Computed values

* SrLa2Pt (space group R3m): r²SCAN reflectance (450 nm) 46 %, reflectance (550 nm) 54 %, reflectance (633 nm) 59 %, reflectance (650 nm) 59 %
* Fe2Co (space group P21/m): r²SCAN net magnetic moment 2.42 μB per atom